DFT results

## orthorhombic In₅AlAs₄Sb₂ [Pmm2], at the lattice parameters of In₅AlP₄Sb₂
PBEsol results
remark: doubtful: the gap is so narrow that the bands may be crossed or inverted
calculated band gap: 0.03 eV

## monoclinic Cr₈Al [C2/m]
r2SCAN results
calculated band gap: 0.00 eV

## monoclinic Sn₃Hg₃Se₂Te₄ [C2/m], ordered C2/m structure with 50% unlike-atom pairs
PBEsol results
calculated band gap: 0.00 eV

## monoclinic S [C2/c], biaxially strained by +0.75% in the (100) plane
TPSSh results
calculated band gap: 2.95 eV
experimental value: unstrained S (Fddd): band gap 2.65 eV (direct)

## monoclinic C₃₄H₂₈N₄ [C2/m], pressurized to 3 GPa
r²SCANh results
calculated band gap: 1.52 eV

## orthorhombic TaPtSi [Pnma], +1.5% equibiaxial strain in (001), other strain components zero
HSE06 results
calculated band gap: 0.00 eV

## orthorhombic Pb₂FeTaO₆ [Pmm2], +2% strain applied along the [001] axis
HSE12s results
remark: not the ground state
calculated band gap: 2.93 eV

## rhombohedral MnZn₃S₂Te₂ [R3̄m]
PBEsol results
calculated band gap: 0.00 eV